DFT results

Within r²SCAN, CoNiZn4 intermetallic (#65) is found to have a mean net atomic charge of Co from Bader analysis of -0.31 e, a mean net atomic charge of Ni from Bader analysis of -0.41 e and a mean net atomic charge of Zn from Bader analysis of 0.18 e. Within r2SCAN+U, the lithium iron tantalum oxide Li4FeTaO6 (#5) is found to have a mean net atomic charge of Li from Bader analysis of 0.90 e, a mean net atomic charge of Fe from Bader analysis of 1.88 e, a mean net atomic charge of Ta from Bader analysis of 2.96 e and a mean net atomic charge of O from Bader analysis of -1.41 e.